Computed values

DFT-r2SCAN gives GeLiTb3Te3 (Pm-3m) a density ρ of 6.93 g/cm3 and a density of states at the Fermi energy of 0.042 per eV per atom. DFT-r2SCAN predicts that full-Heusler Ga2LiRh has a density ρ of 7.64 g/cm3, a formation energy with respect to competing phases of -9 meV atom⁻¹, a crystal binding energy relative to isolated atoms of 3.75 eV/atom and a density of states at the Fermi energy of 0.34 per eV per atom. DFT-r2SCAN predicts that intermetallic Li2AuGa2 (R-3m) has a density ρ of 7.87 g/cm3, a formation energy with respect to competing phases of 17 meV atom⁻¹, a crystal binding energy relative to isolated atoms of 2.90 eV/atom and a density of states at the Fermi energy of 0.18 per eV per atom. DFT-r2SCAN predicts that the strontium uranium oxide SrU2O7 (R-3m) has a density ρ of 8.40 g/cm3 and a crystal binding energy relative to isolated atoms of 6.59 eV/atom.